Q: What does DFT (r2SCAN) give for Sc$_{2}$ZrN$_{3}$ in P-3m1?
A: The bulk modulus is 228 GPa.

Task: estimate the DFT (r2SCAN) result for Li$_{4}$Cu$_{2}$TaVS$_{8}$ in P-4m2.
Answer: bulk modulus 18 GPa

Task: estimate the DFT (r2SCAN) result for MgAlRhO4 in Imma.
Answer: bulk modulus 194 GPa

Q: What does DFT (r2SCAN) give for RuGaAl in I4mm?
A: The bulk modulus is 185 GPa.